Compound; Symmetry; Theory; Remark; Eg(G0W0) − Eg(HSE06) [eV]
Sr3AlN3; P63/m, No. 176; derived from G0W0@HSE06; -; 0.42
rock-salt MgS; -; derived from G0W0@HSE06; -; 1.14
ZnAlSbTe; P3m1; derived from G0W0@HSE06; -; 0.32
Al(IO3)3; P63, No. 173; derived from G0W0@HSE06; -; 1.30
bixbyite In2O3; Ia-3, No. 206; derived from G0W0@HSE06; -; 0.74
Cs2AgAlF6; R-3m, No. 166; derived from G0W0@HSE06; -; 2.32
AgZn2GaS4; I-42m, No. 121; derived from G0W0@HSE06; -; 0.48
PbPr2Si2Se8; Cc, No. 9; derived from G0W0@HSE06; 4f levels left out; 0.64
Ag4Bi2O5; Pnna, No. 52; derived from G0W0@HSE06; -; 0.29
α-Zn2V2O7; C2/c, No. 15; derived from G0W0@HSE06; -; 0.82
AlSiCN; P3m1, No. 156; derived from G0W0@HSE06; -; 0.77
YTa3O9; P21/m; derived from G0W0@HSE06; -; 0.72
CaHgZn2S4; I-42m; derived from G0W0@HSE06; -; 0.53
CaIn2P2; P63/mmc; derived from G0W0@HSE06; -; 0.24
Sr4Bi2O; I4mm, No. 107; derived from G0W0@HSE06; -; 0.53
Zn4O3S; Pmn21, No. 31; derived from G0W0@HSE06; -; 0.79
Sm3GaO6; Cmc21, No. 36; derived from G0W0@HSE06; 4f levels left out; 0.94
Mg2ZnSe2S; Cmc21, No. 36; derived from G0W0@HSE06; -; 0.91
Ba(BF4)F; Pmn21, No. 31; derived from G0W0@HSE06; -; 2.71
NaCl-type TmN; -; derived from G0W0@HSE06; 4f levels left out; 0.39
Be2SeS; P-4m2; derived from G0W0@HSE06; -; 0.97
HgGa2Se3; P21/m, No. 11; derived from G0W0@HSE06; -; 0.84
AlNb3O9; C2/c, No. 15; derived from G0W0@HSE06; -; 1.26
BaTiOF4; Pbcm, No. 57; derived from G0W0@HSE06; -; 1.45
Ba3PbCl8; Pm, No. 6; derived from G0W0@HSE06; -; 1.49
Mg2SeS; R3m, No. 160; derived from G0W0@HSE06; -; 1.20
Th2N2Te; I4/mmm, No. 139; derived from G0W0@HSE06; -; 0.23
MgZn4S5; P3m1, No. 156; derived from G0W0@HSE06; -; 0.66
Rb2LiNbS4; Fddd; derived from G0W0@HSE06; -; 1.13
RuP3; P-1, No. 2; derived from G0W0@HSE06; -; -0.22
chalcopyrite LiInSe2; I-42d, No. 122; derived from G0W0@HSE06; -; 0.72